[PBEsol on rescaled r²SCAN geometries] Cu (Fm-3m), Mg-O pair (Mg on Cu's site and interstitial O), 4.07 Å pair in a 108-site cell, 1 host atom common to both first shells, O–Cu coordination number 6 (remark: not checked against measurements): pair binding energy (positive when binding is favorable) = 0.016 eV
[RPBE on r²SCAN+rVV10 geometries] one Ti atom on free-standing graphene with a six-atom hole (one ring) whose 6 rim atoms each carry one H (remark: the same calculation in r2SCAN+rVV10 missed its lab check; a site away from the opening is lower): E_bind at the most favourable binding site, free-atom reference, positive when bound = 1.42 eV, lowest-energy-site energy with respect to an adatom on the pristine monolayer = -0.29 eV
[RPBE on r²SCAN+rVV10 geometries] one Nb atom on free-standing monolayer h-BN with a four-atom hole (one N and its three neighbours) (remark: the same calculation in r2SCAN+rVV10 missed its lab check): E_bind at the most favourable binding site, free-atom reference, positive when bound = 10.81 eV, lowest-energy-site energy with respect to an adatom on the pristine monolayer = -10.34 eV
[r²SCAN+rVV10] single Ag adatom on free-standing graphene with a divacancy whose reconstruction gives three five-membered and three seven-membered rings (remark: this method missed its lab check): E_bind at the most favourable binding site, free-atom reference, positive when bound = 1.00 eV, saddle-point energy for permeation relative to the free atom = 4.89 eV, lowest-energy-site energy with respect to bulk silver = 2.17 eV, energy change on moving one Ag atom from the bulk to the transition state for crossing the sheet = 8.06 eV, lowest-energy-site energy with respect to an adatom on the pristine monolayer = -0.72 eV, saddle-point energy for permeation through the sheet, relative to an adatom on the pristine sheet = 5.17 eV
[rev-vdW-DF2 on r²SCAN+rVV10 geometries] lone molybdenum atom on a free-standing one-layer 1H-WSe2 membrane with one missing Se atom in the top face (remark: the same calculation in r2SCAN+rVV10 missed its lab check): E_bind at the most favourable binding site, free-atom reference, positive when bound = 4.21 eV, lowest-energy-site energy with respect to an adatom on the pristine monolayer = -3.38 eV
[RPBE on r²SCAN+rVV10 geometries] one iridium atom on free-standing monolayer 1H-MoS2 with one molybdenum vacancy (remark: the same calculation in r2SCAN+rVV10 missed its lab check): E_bind at the most favourable binding site, free-atom reference, positive when bound = 9.24 eV, lowest-energy-site energy with respect to an adatom on the pristine monolayer = -6.80 eV
[RPBE on rescaled r²SCAN geometries] Al (Fm-3m), Ru-Ru pair (Ru on Al's site), 108-site supercell, 4.03 Å apart, on lattice sites 3.99 Å apart, sharing 4 host neighbours (remark: the same calculation in r2SCAN missed its lab check on indium's pairs in Cu and Ag; takes r2SCAN's k-mesh correction, which is too large for this functional; the interaction reaches far, so further shells and periodic images may matter; may not be converged with the k-mesh): pair binding energy (positive when binding is favorable) = 0.117 eV
[r²SCAN+rVV10] one W atom on free-standing graphene with a single C vacancy, at 4% biaxial tension (remark: this method missed its lab check): E_bind at the most favourable binding site, free-atom reference, positive when bound = 9.34 eV, saddle-point energy for permeation relative to the free atom = -6.82 eV, lowest-energy-site energy with respect to bulk tungsten = -0.98 eV, energy change on moving one W atom from the bulk to the transition state for crossing the sheet = 1.54 eV, lowest-energy-site energy with respect to an adatom on the pristine monolayer = -8.49 eV, saddle-point energy for permeation through the sheet, relative to an adatom on the pristine sheet = -5.97 eV
[RPBE on r²SCAN+rVV10 geometries] one Au atom on free-standing monolayer 1T-HfS2 with two S vacancies, one in each face and as close as they can be (remark: the same calculation in r2SCAN+rVV10 missed its lab check): E_bind at the most favourable binding site, free-atom reference, positive when bound = 3.39 eV, saddle-point energy for permeation relative to the free atom = -1.76 eV, lowest-energy-site energy with respect to an adatom on the pristine monolayer = -3.06 eV, saddle-point energy for permeation through the sheet, relative to an adatom on the pristine sheet = -1.43 eV
[HSE06+rVV10 on r²SCAN+rVV10 geometries] one Rh atom on free-standing pristine graphene (remark: the same calculation in r2SCAN+rVV10 missed its lab check): E_bind at the most favourable binding site, free-atom reference, positive when bound = 1.27 eV, saddle-point energy for permeation relative to the free atom = 8.06 eV
[rev-vdW-DF2 on r²SCAN+rVV10 geometries] Y adatom on free-standing 1H-phase MoS2 monolayer with three missing S columns about a single ring (remark: the same calculation in r2SCAN+rVV10 missed its lab check): E_bind at the most favourable binding site, free-atom reference, positive when bound = 6.51 eV, saddle-point energy for permeation relative to the free atom = -3.41 eV, lowest-energy-site energy with respect to an adatom on the pristine monolayer = -3.98 eV, saddle-point energy for permeation through the sheet, relative to an adatom on the pristine sheet = -0.87 eV
[RPBE on r²SCAN+rVV10 geometries] one Co atom on a free-standing InSe monolayer missing one Se atom from its upper face (remark: the same calculation in r2SCAN+rVV10 missed its lab check): E_bind at the most favourable binding site, free-atom reference, positive when bound = 3.70 eV, saddle-point energy for permeation relative to the free atom = -1.70 eV